According to DFT-r2SCAN, Zr$_3$Ba$_8$Sb$_4$O$_{24}$ [I4/mmm] has a √⟨u²⟩ per Cartesian component for Ba at 298 K of 0.079 Å, a √⟨u²⟩ per Cartesian component for Zr at 298 K of 0.055 Å, a √⟨u²⟩ per Cartesian component for Sb at 298 K of 0.052 Å and a √⟨u²⟩ per Cartesian component for O at 298 K of 0.087 Å.
At the r2SCAN + spin-orbit coupling level, electron transport in CuLaBaTeSe$_2$ [Cmcm] shows a thermoelectric power at 600 K and a carrier density of 1e+18 cm⁻³ of -542 μV K⁻¹, a thermoelectric power at 600 K and a carrier density of 1e+19 cm⁻³ of -345 μV K⁻¹, a thermoelectric power at 600 K and a carrier density of 1e+20 cm⁻³ of -161 μV K⁻¹ and a thermoelectric power at 600 K and a carrier density of 1e+21 cm⁻³ of -43 μV K⁻¹.
At the DFT-r2SCAN level, orthorhombic ditungsten carbide shows a mean linear CTE at 300 K of 5.1 ppm/K, a mean coefficient of linear thermal expansion from 300 to 1000 K of 5.8 ppm/K, a full-QHA average linear expansion coefficient α at 300 K of 5.2 ppm/K, a thermodynamic Gruneisen parameter (300 K) of 1.97, a rate of pressure rise with temperature at constant volume at 300 K of 5.3 MPa/K and a relative volume increase due to zero-point motion of 0.39 % of volume. In experiments on it, the linear thermal expansion coefficient is 5.8 10⁻⁶/K (orthorhombic).
At the DFT-r2SCAN level, IrAlBiO$_6$ [P$\bar{3}$1c] shows a √⟨u²⟩ per Cartesian component for Bi at 0 K of 0.032 Å, a √⟨u²⟩ per Cartesian component for Al at 0 K of 0.045 Å, a √⟨u²⟩ per Cartesian component for Ir at 0 K of 0.026 Å and a √⟨u²⟩ per Cartesian component for O at 0 K of 0.055 Å.